DFT results

compound; case; functional; remark; Bader charge of H [e]
one H trapped in an O vacancy in amorphous InGaZnO₄; charge 0, H coordinated by Ga at 1.59 Å and Zn at 1.88 Å, nearest-neighbour O of H at 2.64 Å; r²SCAN; a learned potential made the glass; -0.43